Calculated properties

- Ge(100)(2×1) with two F atoms per dimer (one on each Ge), etch step (*Ge)2(*GeF)GeF + H2O(g) → (*Ge)2GeF(OH) + *GeHF (H2O breaking the Ge-Ge dimer bond), 1.28 nm² surface cell: r2SCAN+rVV10 bond length d_Ge–O in the product for the bond formed in the reaction 1.80 Å, bond length d_Ge–H in the product for the bond formed in the reaction 1.52 Å
- hydroxylated α-Al2O3(0001), with 15.3 bridging OH per nm², reaction O-H* + GeMe4 → O-GeMe3* + CH4 (first ligand exchange), 1.37 nm² cell: r2SCAN+rVV10 d_Ge–O (newly formed bond, final state) 1.86 Å